First-principles data

CoMnO2(BO3) (space group #2) by r2SCAN+U => maximum local magnetic moment 2.58 Bohr magnetons, saturation magnetisation μ_0M_s 0.00 T, energy of the lowest non-ferromagnetic order relative to the ferromagnetic state -5 meV per magnetic atom
AgHg2InTe4 (space group #121) by r2SCAN+rVV10 => ΔEf -0.24 eV atom⁻¹
ordered MnNiSb0.25As0.75 (space group #215) by DFT-r2SCAN => calculated density 7.25 g/cm^3, decomposition energy ΔEd (compound minus competing phases) 16 meV per atom, cohesive energy of the solid 3.95 eV atom⁻¹, electronic density of states at the Fermi level N(EF) 0.31 per eV per atom
CeMnFeB6 (space group #55) by DFT-r2SCAN => ΔEf -0.44 eV atom⁻¹
(H3O)Ru3O6(SO4)2 (space group #160) by r2SCAN+rVV10 (remark: the magnetic order is undecided) => net magnetization 0.06 μ_B/atom
La2NiTcO6 (space group #14) by DFT-r2SCAN => calculated density 7.10 g/cm^3, decomposition energy ΔEd (compound minus competing phases) -32 meV per atom, cohesive energy of the solid 6.25 eV atom⁻¹
CoSc2S4 (space group Fd-3m) by DFT-r2SCAN => calculated smallest valence-to-conduction band separation at the same k-point 1.16 eV
Y4GaN5 (space group #31) by DFT-r2SCAN => ΔEf -1.55 eV atom⁻¹
In2WO6 (space group #150) by r2SCAN+rVV10 => elastic shear modulus 65 GPa, modulus of elasticity in tension 172 GPa
(11-20) GaSn4Sb surface (space group #186) by r2SCAN+rVV10 => surface energy per unit area 0.65 J m-2
Ni13Pt2 (space group P-1), (032) surface by DFT-r2SCAN => surface energy per unit area 1.91 J m-2
RhSF (space group #186) by DFT-r2SCAN => ΔEf -1.21 eV atom⁻¹
trimanganese silicide (Mn3Si) (space group #223) by OFR2 => ΔEf -0.25 eV atom⁻¹ [expt.: Mn3Si (Fm-3m): formation enthalpy = -114 kJ/mol (298 K)]
Rh3PtIn2Sb2 (space group #10) by DFT-r2SCAN => elastic shear modulus 48 GPa, modulus of elasticity in tension 129 GPa
CaTi2Te5 (space group #13) by DFT-r2SCAN => net magnetization 0.00 μ_B/atom
Ge2N (space group #147) by DFT-r2SCAN => calculated density 5.18 g/cm^3, decomposition energy ΔEd (compound minus competing phases) 158 meV per atom, cohesive energy of the solid 4.12 eV atom⁻¹, electronic density of states at the Fermi level N(EF) 0.01 per eV per atom
Ga5P3Se2S (space group #25) by DFT-HSE06 => calculated smallest valence-to-conduction band separation at the same k-point 2.41 eV
BaCdPF (space group P4/nmm) by DFT-r2SCAN => mean atomic volume 22.5 Å3/atom
Pd8Si (space group #162) by DFT-r2SCAN => mean atomic volume 14.6 Å3/atom
VOsSi (space group #62) by DFT-r2SCAN => elastic shear modulus 116.2 GPa, modulus of elasticity in tension 296 GPa
Ni2Sb2Te5 (space group #12) by r2SCAN+rVV10 => mean atomic volume 25.8 Å3/atom
BaLa5Ga3 (space group #100) by DFT-r2SCAN (remark: the magnetic order is undecided) => maximum local magnetic moment 0.22 Bohr magnetons, saturation magnetisation μ_0M_s 0.02 T, absolute DOS spin polarization at EF 4 %
Mn18Be8AlSi27 (space group #99) by DFT-r2SCAN => elastic shear modulus 171 GPa, modulus of elasticity in tension 406 GPa
ZrWTe4 (space group #187) by r2SCAN+rVV10 => mean atomic volume 28.2 Å3/atom